Computed values

crystal, space group, system, theory, result
SrSn, Cmcm, "(110) surface, ending in Sr over Sn", r2SCAN, outer atoms move out from slab middle (Sr) -0.24 Å
Ti4P3, I-43d, "(100) surface, ending in half a plane of P over 2 Ti", r2SCAN, outer atoms move out from slab middle (P) 0.03 Å
Sc3Te(010), Cmcm, Te termination above 2 Sc, r2SCAN, outer atoms move out from slab middle (Te) -0.01 Å
yttrium dialuminide(100), Fd-3m, half a layer of Al termination above Y, r2SCAN, outer atoms move out from slab middle (Al) -0.14 Å
α-PbO2-type stannic oxide(010), Pbcn, 2 O termination above Sn, r2SCAN, outer atoms move out from slab middle (O) 0.05 Å
calcium dihydrogen diphosphate(010), C2/c, 2 H termination above 2 O and 2 O, r2SCAN, outer atoms move out from slab middle (H) -0.53 Å
Heusler Co2NbAl(100), -, half a layer of Co termination above NbAl, r2SCAN, outer atoms move out from slab middle (Co) -0.25 Å
NiGaGe(110), F-43m, half a layer of NiGaGe termination above NiGaGe, r2SCAN, outer atoms move out from slab middle (Ni) -0.14 Å; outer atoms move out from slab middle (Ga) -0.17 Å; outer atoms move out from slab middle (Ge) -0.09 Å